We ran SevenNet-0 (machine-learned potential) on LuBiO$_4$ (space group P2$_1$/c) (remark: without LO-TO splitting) and found that its ω$_{max}$(Γ) is 623 cm^-1.
We ran DFT-PBEsol on NaMgCuF6 (space group P312) (remark: without LO-TO splitting) and found that its ω$_{max}$(Γ) is 475 cm^-1.
When Ca$_5$MnP$_4$ (space group Cm) is calculated with DFT-PBEsol (remark: not the ground state; without LO-TO splitting), the ω$_{max}$(Γ) is 294 cm^-1.
When LaRhPF (space group P4/nmm) is calculated with DFT-PBEsol (remark: without LO-TO splitting), the ω$_{max}$(Γ) is 388 cm^-1.
We ran rVV10 on Ta$_5$Te$_2$ (space group I4/mmm) (remark: without LO-TO splitting) and found that its ω$_{max}$(Γ) is 173 cm^-1.
When Pd5Te (space group C2/m) is calculated with DFT-PBEsol (remark: without LO-TO splitting), the ω$_{max}$(Γ) is 213 cm^-1.
When TiAuAl (space group I4mm) is calculated with PET-MAD-S 1.6 (machine-learned potential) (remark: without LO-TO splitting), the ω$_{max}$(Γ) is 285 cm^-1.
We ran DFT-PBEsol on CsCuBr$_3$ (space group I4/mmm) (remark: without LO-TO splitting) and found that its ω$_{max}$(Γ) is 288 cm^-1.
We ran PET-OMat-S (machine-learned potential) on Pd$_3$NiZn$_2$ (space group Cmmm) (remark: without LO-TO splitting) and found that its ω$_{max}$(Γ) is 217 cm^-1.
We ran EAM (force field) on Ti$_4$CoCu$_3$ (space group I4mm) (remark: without LO-TO splitting) and found that its ω$_{max}$(Γ) is 283 cm^-1.
We ran MACE-MPA-0 (machine-learned potential) on Ti$_3$VC$_2$N$_2$ (space group Cm) (remark: without LO-TO splitting) and found that its ω$_{max}$(Γ) is 660 cm^-1.
When Ir$_2$Sn$_3$ (space group C2/c) is calculated with PET-OMAD-S (machine-learned potential) (remark: without LO-TO splitting), the ω$_{max}$(Γ) is 233 cm^-1.
We ran DFT-PBEsol on Ba6PtAs2 (space group C2/m) (remark: without LO-TO splitting) and found that its ω$_{max}$(Γ) is 147 cm^-1.
When ZrNbMn$_2$ (space group P4/mmm) is calculated with DFT-PBEsol (remark: without LO-TO splitting), the ω$_{max}$(Γ) is 271 cm^-1.
We ran DFT-PBEsol on TaIrRh (space group P63/mmc) (remark: without LO-TO splitting) and found that its ω$_{max}$(Γ) is 221 cm^-1.
We ran SevenNet-l3i5 (machine-learned potential) on ZrTa$_2$C (space group Cmmm) (remark: without LO-TO splitting) and found that its ω$_{max}$(Γ) is 654 cm^-1.